According to RPBE on r2SCAN geometries, Ge solute in zirconium carbide in Fm-3m, cubic (rich limits set by the pure elements or spontaneous vacancies, ignoring other compounds) (remark: the same calculation in r2SCAN missed its lab check; this route is in doubt) has an equilibrium activation energy Q for diffusion via Zr vacancies in the Zr-rich limit, measured from its lowest-energy site of 11.94 eV and a C-rich equilibrium activation enthalpy of diffusion via V_Zr, with its most stable site as the zero of energy of 9.31 eV.